| compound | space group | theory | remark | computed VBM–CBM gap [eV] |
|---|---|---|---|---|
| Al₄HfLu₂MgO₁₂ | Pm, No. 6 | hybrid DFT (HSE06) | - | 6.94 |
| Al₈As₅Sb₃ | P4̄2m, No. 111 | hybrid DFT (HSE06) | - | 1.36 |
| LaNbO₈Th₂ | I4̄2m, No. 121 | hybrid DFT (HSE06) | - | 5.25 |
| Al₄FeMn₂Si₂ | I4/mmm, No. 139 | DFT (r2SCAN) | - | 0.64 |
| As₂HfO₇ | P2₁, No. 4 | an optimally tuned hybrid with spin-orbit coupling | - | 7.75 |
| Nd₂O₁₂Te₃ | P3̄m1, No. 164 | DFT (r2SCAN) | 4f levels left out | 3.04 |
| LiSe₂Tl | I4̄2d, No. 122 | hybrid DFT (HSE06) | - | 1.64 |
| Ni₁₃V₃Zn₂ | Cmmm, No. 65 | hybrid DFT (HSE06) | - | 0.00 |